reaction CH3C(CH2)CH2* → tmm* + H* on Si-terminated tetragonal WSi2(112), tmm: trimethylenemethane / harmonic transition-state theory on rev-vdW-DF2 (remark: this method missed its lab check on barriers) / log10 k_f(200 °C) in s⁻¹: 3.3 / log10 k_f(300 °C) in s⁻¹: 5.0 / log10 k_f(400 °C) in s⁻¹: 6.2 / log10 of the reverse rate coefficient in s⁻¹ per surface site at 300 °C, for unit coverages of the reacting species: 2.1
the reaction SiF2I* → SiFI* + F* on Si-terminated PtSi(011) (axes b < a < c) / harmonic transition-state theory on r2SCAN+rVV10//rev-vdW-DF2 (remark: the same calculation in rev-vdW-DF2 missed its lab check on barriers) / log10 k_f(200 °C) in s⁻¹: 5.8 / log10 k_f(300 °C) in s⁻¹: 7.0 / log10 k_f(400 °C) in s⁻¹: 7.8 / log10 of the reverse rate coefficient in s⁻¹ per surface site at 300 °C, for unit coverages of the reacting species: 4.8